{"formula": "BaSrHf₂O₆", "sg": "No. 65", "case": "neutral O vacancy defect (site 2 of 2), 30-atom host supercell, chemical potentials taken from the elemental phases", "xc": "MACE-MPA-0 (machine-learned potential)", "formation energy [eV]": 6.5}
{"formula": "InGa₃Se₂S₂", "sg": "No. 156", "case": "neutral S-on-Se antisite defect (site 1 of 2), 32-atom host supercell, chemical potentials taken from the elemental phases", "xc": "PBE+D3(BJ)", "formation energy [eV]": -0.3}
{"formula": "MgZnO2", "sg": "R3m", "case": "neutral Mg-on-Zn antisite, 28-atom cell, from the pure elements", "xc": "MACE-MPA-0 (machine-learned potential)", "formation energy [eV]": -2.3}
{"formula": "In₄TeSe₂S", "sg": "No. 156", "case": "neutral S-on-Te antisite defect, 32-atom host supercell, chemical potentials taken from the elemental phases", "xc": "DFT-LDA", "formation energy [eV]": -0.8}
{"formula": "Ga₄Se₃S", "sg": "No. 156", "case": "neutral native Ga interstitial, 32-atom host supercell, chemical potentials taken from the elemental phases", "xc": "PBE+D3(BJ)", "remark": "doubtful", "formation energy [eV]": 1.5}
{"formula": "orthorhombic antimony triselenide", "sg": "No. 62", "case": "neutral Se vacancy defect (2-fold site), 40-atom supercell, Sb-rich conditions", "xc": "PBE+D3", "remark": "doubtful: it includes the strain energy of another functional's geometry", "formation energy [eV]": 1.2}
{"formula": "TlAlF4", "sg": "I4/mcm", "case": "neutral Tl vacancy, 24-atom cell, from the pure elements", "xc": "DFT (r2SCAN)", "remark": "doubtful: it includes the strain energy of another functional's geometry", "formation energy [eV]": 3.3}
{"formula": "Mg2ZnO3", "sg": "P21/m", "case": "neutral O vacancy (next to 3 Mg and 3 Zn), 24-atom cell, from the pure elements", "xc": "optB88-vdW", "remark": "doubtful: it includes the strain energy of another functional's geometry", "formation energy [eV]": 5.6}
{"formula": "Ru11Rh", "sg": "Amm2", "case": "neutral Ru vacancy (site 8 of 8), 36-atom cell, Ru-rich", "xc": "r2SCAN+D3(BJ)-ATM", "remark": "doubtful: it includes the strain energy of another functional's geometry", "formation energy [eV]": 3.1}
{"formula": "Pb4TeSe3", "sg": "Pm-3m", "case": "neutral Cu interstitial, 32-atom cell, from the pure elements", "xc": "DFT (PBE)", "remark": "doubtful: it includes the strain energy of another functional's geometry", "formation energy [eV]": 1.1}
{"formula": "Mo₂SBr₂", "sg": "No. 63", "case": "neutral native Mo interstitial, 30-atom host supercell, chemical potentials taken from the elemental phases", "xc": "rVV10", "formation energy [eV]": 3.6}
{"formula": "ZrNi4Zn", "sg": "F-43m", "case": "neutral Ni vacancy, 24-atom cell, from the pure elements", "xc": "DFT (PBEsol)", "formation energy [eV]": 1.7}